PBEsol on r2SCAN+rVV10 geometries run on shorted Hf₀.₅Zr₀.₅O₂-based FeCAP (Pca21 phase, (111) orientation) with Au(111) electrodes, 6 cation layers, ordered cation arrangement, fcc gold pseudomorphic to the film, single ferroelectric domain, abrupt junctions, P relative to centrosymmetric cubic fluorite (remark: not checked against measurements; the electrode is strained by up to 7.2%; an electrode reconstructed) finished: out-of-plane electric field in the film (negative when opposite to the polarization) = -2.2 MV/cm